According to HSE06 hybrid DFT, FeC4O4 (space group Ibam) has a computed VBM–CBM gap of 3.06 eV. According to PET-OMat-S (machine-learned potential), hexagonal CoNi₅ (space group P-62m) has a lowest Γ-point phonon frequency excluding acoustic modes (imaginary reported as negative) of 144.8 cm-1. According to Hartree-Fock, orthorhombic K₄Li₂AlGaP₄ (space group I222) (-0.75% (001) biaxial strain) has a computed minimum vertical band gap of 8.110 eV. According to MACE-MPA-0 (machine-learned potential), UAu4Al (space group F-43m) has a lowest Γ-point phonon frequency excluding acoustic modes (imaginary reported as negative) of -42.91 cm-1.